First-principles data

monoclinic F8 Ge1 Mn1 [No. 12] by r2SCAN+rVV10 => G 27 GPa, modulus of elasticity in tension 66 GPa
orthorhombic Pd33 Se4 [No. 38] by r2SCAN+rVV10 => crystallographic density Dx 10.70 g/cm3, energy relative to competing phases 32 meV/atom, E_coh 4.32 eV/atom, total DOS at the Fermi energy 1.16 per eV per atom
tetragonal B2 Mn1 Mo4 Si1 [No. 140] by DFT (r2SCAN) => crystallographic density Dx 8.37 g/cm3, energy relative to competing phases -6 meV/atom, E_coh 5.81 eV/atom, total DOS at the Fermi energy 0.53 per eV per atom
tetragonal Ga7 In1 Mg4 Te16 [No. 81] by the study of doping limits (r2SCAN, against HSE06's band edges) => upper limit of the Fermi level under n-type doping, measured down from the CBM 0.13 eV, p-type Fermi-level pinning energy above the valence-band maximum 0.71 eV, lower of the two doping limits, each measured into the gap from its band edge 0.13 eV
monoclinic K2 S1 Se3 Zn1 Zr1 [No. 6] by DFT (r2SCAN) => incompressibility 39 GPa
cubic O13 Se3 Zn4(100) [No. 219] by DFT (r2SCAN) => surface energy σ 0.52 J/m^2
triclinic Ca11 Ge17 O48 Pb2 [No. 1] by hybrid DFT (HSE06) => magnetic moment 0.00 Bohr magnetons per atom
triclinic Cu1 Ga4 Li3 O24 Si8 [No. 1] by hybrid DFT (HSE06) => calculated E_gap with SO coupling 3.39 eV